Calculations on F<sub>6</sub>Li<sub>2</sub>MoNa (space group #148) with PBEsol yield a largest local spin magnetic moment μ<sub>spin</sub> of 1.917 μB.
With r2SCAN, we obtain for Al<sub>2</sub>Ga<sub>3</sub>Y(10-10) surface (space group #164) (11.7 Å thick film) a work function φ of 4.24 eV.
With LDA, we obtain for ordered Si<sub>0.5</sub>Ge<sub>0.5</sub>S<sub>2</sub> (space group #88) (remark: doubtful: it includes the strain energy of another functional's geometry) an E<sub>form</sub> of -0.54 eV atom⁻¹.
With PET-OMat-S (machine-learned potential), we obtain for cadmium incorporated on the silicon sublattice (Cd<sub>Si</sub>) in tribarium silicate (space group #140) (1/4 substitution) a substitution energy E<sub>sub</sub> of 9.79 eV.
With PET-OMat-S (machine-learned potential), we obtain for Zn substituting for Al (next to 6 Al and 6 Ga) in Ga2Al3 (space group R-3m) (1 in 21) a substitution energy E<sub>sub</sub> of 0.11 eV.
With r2SCAN, we obtain for AgCCa<sub>2</sub>Ni (space group #123) an electronic density of states near the Fermi level (within about 0.4 eV) of 0.357 states/eV per atom.
Calculations on a neutral vacancy on the lanthanum sublattice (V<sub>La</sub>) (4-fold site) in La<sub>3</sub>O<sub>2</sub>Sn (space group #139) (30-site supercell, all Δμ = 0 relative to the elemental phases) with HSE06 (remark: doubtful: it includes the strain energy of another functional's geometry) yield a defect formation enthalpy ΔH<sub>f</sub> of -0.20 eV.
With PBEsol, we obtain for Ba<sub>8</sub>Ca(100) surface (space group #139) (19.1 Å thick film) a work function φ of 2.43 eV.